Calculated properties

Q: What does r²SCAN with spin–orbit coupling give for electrons in the conduction band of Ba$_{2}$MgMoO$_{6}$ (space group Fm$\bar{3}$m)?
A: The Seebeck coefficient at 900 K (doping 1e+18 per cm³) is -765 μV/K, the Seebeck coefficient at 900 K (doping 1e+19 per cm³) is -566 μV/K, the Seebeck coefficient at 900 K (doping 1e+20 per cm³) is -369 μV/K and the Seebeck coefficient at 900 K (doping 1e+21 per cm³) is -178 μV/K.